DFT results

reaction IrO$_{2}$I$_{2}$(g) + e⁻ → IrO$_{2}$I⁺(g) + I(g) + 2e⁻ / ωB97M-V//ωB97X-D3(BJ) (remark: not checked against measurements) / 0 K thermochemical threshold energy: 10.21 eV
the gas-phase dissociative electron attachment e⁻ + HfCpMe → HfMe + Cp⁻ / B2GP-PLYP-D3(BJ)//ωB97X-D3(BJ) (remark: not checked against measurements) / 0 K thermochemical threshold energy: 2.63 eV
EI fragmentation B(CF$_{3}$)$_{3}$ + e⁻ → [CF$_{3}$]⁺ + B(CF$_{3}$)$_{2}$ + 2e⁻ (gas phase) / B2GP-PLYP-D3(BJ)//ωB97X-D3(BJ) (remark: not checked against measurements) / 0 K thermochemical threshold energy: 13.29 eV
gas-phase dissociative ionization e⁻ + Ru(acac)(CO)2 → Ru(CO)2 + acac⁺ (rearranged) + 2 e⁻, acac: acetylacetonato / r²SCAN-D4//ωB97X-D3(BJ) (remark: not checked against measurements) / 0 K thermochemical threshold energy: 12.86 eV
gas-phase negative ion formation via e⁻ + InO$_{2}$ → InO + O⁻ / CCSD(T)//ωB97X-D3(BJ) (remark: not checked against measurements) / 0 K thermochemical threshold energy: 1.05 eV
dissociative electron ionisation of isolated As(CF$_{3}$) (products: As⁺, CF$_{3}$, 2 e⁻) / CCSD(T)//ωB97X-D3(BJ) (remark: not checked against measurements; an atom's spin-orbit lowering may be too small) / 0 K thermochemical threshold energy: 12.03 eV
gas-phase ion-pair formation e⁻ + Htriaz → (CH3)2CHNNNH⁻ + iPr⁺ + e⁻, parent molecule: 1,3-diisopropyltriazene / r²SCAN-D4//ωB97X-D3(BJ) (remark: not checked against measurements) / 0 K thermochemical threshold energy: 8.53 eV
reaction TaH$_{2}$Cl(g) + e⁻ → TaH$_{2}$⁻(g) + Cl(g) / CCSD(T)//ωB97X-D3(BJ) (remark: not checked against measurements; a ground state's spin is unsure) / 0 K thermochemical threshold energy: 4.19 eV
gas-phase negative ion formation via e⁻ + CoOBr$_{2}$ → CoBr$_{2}$ + O⁻ / B2GP-PLYP-D3(BJ)//ωB97X-D3(BJ) (remark: not checked against measurements) / 0 K thermochemical threshold energy: -0.23 eV
gas-phase ion-pair formation e⁻ + Sn(acac) → Sn⁺ + acac⁻ + e⁻, acac: acetylacetonato / r²SCAN-D4//ωB97X-D3(BJ) (remark: not checked against measurements) / 0 K thermochemical threshold energy: 8.16 eV
the gas-phase dissociative ionization e⁻ + Si(GeH3)F3 → SiF3 + GeH3⁺ + 2 e⁻ / CCSD(T)//ωB97X-D3(BJ) (remark: not checked against measurements) / 0 K thermochemical threshold energy: 11.40 eV
process SiH$_{2}$(OSiH$_{3}$)(g) + e⁻ → SiH(OSiH$_{3}$)(g) + H⁺(g) + 2e⁻ / PBE0-D3(BJ)//ωB97X-D3(BJ) (remark: not checked against measurements) / 0 K thermochemical threshold energy: 16.15 eV